In1 Ni6 Sb1 [P-6m2], In_Ni^0 defect (site 2 of 2), 24-site supercell
functional: HSEsol
DOS near EF (about ±0.4 eV): 0.408 states/eV per atom

Ba2 Sr2 Zn1 [Fmmm]
functional: vdW-DF3-opt1
DOS near EF (about ±0.4 eV): 1.215 states/eV per atom

Sc4PtZn2Ga [R-3m], Hf substituting for Sc (8-fold site), 1 in 16
functional: r2SCAN+SOC
DOS near EF (about ±0.4 eV): 0.499 states/eV per atom

Pt1 Se1 Te1 [P3m1], V_Se^0 defect (site 4 of 4), 36-site supercell
functional: WC
DOS near EF (about ±0.4 eV): 0.385 states/eV per atom

Be17 Hf2 [R-3m], V_Be^0 defect (12-fold site), 38-site supercell
functional: DFT (PBEsol)
DOS near EF (about ±0.4 eV): 0.189 states/eV per atom

D022 NbAl3, Ni_Nb defect, 1-in-9 replacement
functional: hybrid DFT (HSE06)
DOS near EF (about ±0.4 eV): 0.125 states/eV per atom

Mo3 Re1 S6 Se2 [Pmm2], V_Mo^0 defect (next to 2 S and 4 Se), 24-site supercell
functional: DFT (LDA)
DOS near EF (about ±0.4 eV): 0.587 states/eV per atom

La2 Pt5 Zn5 [Pmmm], V_Zn^0 defect (next to 4 Pt and 4 Zn), 24-site supercell
functional: r2SCAN+SOC
DOS near EF (about ±0.4 eV): 0.437 states/eV per atom

Bi1 Cu1 Sr1 [P4/nmm], La_Sr defect, 1-in-8 replacement
functional: r2SCAN-L
DOS near EF (about ±0.4 eV): 0.207 states/eV per atom

delafossite PdCoO2 [R-3m], Rh substituting for Pd, 14.3% Rh
functional: r2SCAN+SOC
DOS near EF (about ±0.4 eV): 0.198 states/eV per atom

As2 Fe1 Hf4 Zr2 [Amm2]
functional: hybrid DFT (HSE06)
DOS near EF (about ±0.4 eV): 0.548 states/eV per atom
VRH shear modulus G: 86.85 GPa
VRH-averaged elastic modulus E: 215.9 GPa
Γ-point frequency of the computational cell's topmost phonon branch: 234.9 1/cm
Poisson's ratio from the Hill-averaged bulk and shear moduli: 0.243
isotropic aggregate VP: 4.872 km s⁻¹

As2 La4 Se1 Si1 [P2/m], Sb_Si defect, 1-in-4 replacement
functional: DFT (r2SCAN)
remark: doubtful: the average over energy may be far from the value at the Fermi level itself, and can even change the other way
DOS near EF (about ±0.4 eV): 0.211 states/eV per atom

TaAl2C2 [P63/mmc], neutral B interstitial, 40-atom cell
functional: DFT (PBEsol)
remark: doubtful: the average over energy may be far from the value at the Fermi level itself, and can even change the other way
DOS near EF (about ±0.4 eV): 0.234 states/eV per atom

In1 Se1 [Pmmn], Cd_In defect (6-fold site), 1-in-12 replacement
functional: DFT (PBEsol)
DOS near EF (about ±0.4 eV): 0.146 states/eV per atom

Bi1 La1 Pt1 [P63mc], V_La^0 defect, 54-site supercell
functional: hybrid DFT (HSE06)
DOS near EF (about ±0.4 eV): 0.179 states/eV per atom

As1 Pd1 Sr1 [Cmcm]
functional: DFT (PBEsol)
remark: doubtful
DOS near EF (about ±0.4 eV): 0.607 states/eV per atom

Bi1 Sb1 U1 [P4/nmm]
functional: DFT (LDA)
DOS near EF (about ±0.4 eV): 2.282 states/eV per atom
largest local spin magnetic moment μ_spin: 1.866 Bohr magnetons

As3 Ca2 Rh4 Ti1 [P-4m2], P_As defect (4-fold site), 1-in-9 replacement
functional: rev-vdW-DF2
DOS near EF (about ±0.4 eV): 0.606 states/eV per atom

Hf2 Sc7 [P-31m], Y_Sc defect (next to 2 Hf and 10 Sc), Y doping level: 14.3%
functional: WC
DOS near EF (about ±0.4 eV): 1.595 states/eV per atom

Al1 Co4 W1 [P-3m1]
functional: WC
DOS near EF (about ±0.4 eV): 1.295 states/eV per atom
spin polarization P close to the Fermi level: -26.96 %
largest local spin magnetic moment μ_spin: 1.361 Bohr magnetons

C1 N2 O2 Yb2 [P-3m1], B_C defect, 1-in-4 replacement
functional: hybrid DFT (HSE06)
DOS near EF (about ±0.4 eV): 0.700 states/eV per atom

Ag3 Ga3 Mg1 [R-3], Ag_Mg^0 defect, 28-site supercell
functional: DFT (PBEsol)
DOS near EF (about ±0.4 eV): 0.249 states/eV per atom

6R-TaS2 [R3m], Sn_Ta defect (site 2 of 2), 1-in-8 replacement
functional: hybrid DFT (HSE06)
DOS near EF (about ±0.4 eV): 0.325 states/eV per atom

rhombohedral V2O3, Pb_V defect, 1-in-16 replacement
functional: DFT (PBEsol)
remark: doubtful
DOS near EF (about ±0.4 eV): 0.674 states/eV per atom
spin polarization P close to the Fermi level: 35.45 %
largest local spin magnetic moment μ_spin: 1.338 Bohr magnetons